Calculated properties

HgAgTlTe2 (space group C2/m) | r2SCAN+rVV10 | band centre from the valence band top (filled shells, Hg 5d) -7.22 eV | electrons per atom (filled shells, Te 5s) 1.8 | band centre from the valence band top (filled shells, Te 5s) -11.19 eV | electrons per atom (filled shells, Te 5p) 4.6 | band centre from the valence band top (filled shells, Te 5p) -2.41 eV
HgTl2LiCl5 (space group Cmc21) | r2SCAN+rVV10 | band centre from the valence band top (filled shells, Cl 3p) -2.27 eV
InCdCl3 (space group Pnma) | r2SCAN+rVV10 | band centre from the valence band top (filled shells, Cl 3p) -3.08 eV
MgLa4Te7 (space group Cm) | r2SCAN+rVV10 | band centre from the valence band top (filled shells, Te 5p) -2.00 eV